| crystal | space group | system | theory | remark | result |
|---|---|---|---|---|---|
| thortveitite (scandium disilicate) | C2/m | - | PBEsol+SOC | - | theoretical smallest direct gap 4.575 eV |
| NaLiRaSnSe₄ | I4̄ | - | mBJ | - | theoretical bandgap energy 2.8 eV |
| Mn8Ga | I4/mmm | - | MACE-MPA-0 (machine-learned potential) | - | elastic modulus C44 105.5 GPa; Voigt-Reuss-Hill Poisson ratio ν_VRH 0.356; polycrystalline longitudinal elastic wave velocity vl 4.813 km s⁻¹; vt (polycrystal) 2.276 km s⁻¹; elastic-constant Debye temperature TD 337.1 K |
| β-Mn-type Mo₃Al₂C | - | +0.8% uniaxial deformation along [111] | PET-MAD-S 1.6 (machine-learned potential) | - | atomic volume 13 A^3/atom |
| C₁₀H₁₂N₂O₄ | P1̄ | - | MGGAC | doubtful | average electron effective mass 3.44 m0 |
| K₂HgSnSe₄ | I4̄2m | - | DD-r2SCANH | - | theoretical smallest direct gap 2.811 eV |
| URhSb | F-43m | - | DFT-r2SCAN | - | elastic-constant Debye temperature TD 214.2 K |
| Cr₂AgSe₄ | Fd3̄m | FM configuration | AM05 | - | highest spin moment of any atom 2.869 μB |
| Ca₃Y | Cmmm | at 6 GPa | DFT-r2SCAN | - | length of lattice vector a 3.914 Å; unit cell dimension b 5.670 Å; unit-cell edge length c 11.63 Å; calculated density 2.691 g/cc; mean nearest-neighbour distance 3.445 Å; min. Ca–1NN distance 3.445 Å |
| L12 NbRu₃ | - | +2.4% [110] uniaxial strain, lateral dimensions fixed | DFT-PBEsol | doubtful | energy difference ΔE with respect to the unstrained lattice 11.08 meV atom⁻¹ |
| TaTiRu₂ | Pmma | (010)-plane biaxial strain: +1.5%, cell clamped out of plane | PET-MAD-S 1.6 (machine-learned potential) | - | energy difference ΔE with respect to the unstrained lattice 8.307 meV atom⁻¹; ⟨σ∥⟩ (tension positive) 5.596 GPa |
| La₂V₂C₃ | C2/m | - | GAM | - | N(E) within ~0.2 eV of EF 0.668 states/eV per atom |
| LaPt₄Si | Cmmm | - | DFT-HSE06 | - | theoretical bandgap energy 0.0 eV |
| Sc₃InAl₂N₆ | Amm2 | - | DSH | - | theoretical smallest direct gap 2.128 eV |
| BaYLiS₃ | P2₁/m | - | DFT-HSE06 | - | atomic volume 25 A^3/atom |
| BaTa2S6 | C2/m | -1% biaxial strain in the (100) plane | DFT-HSE06 | - | theoretical bandgap energy 2.0 eV |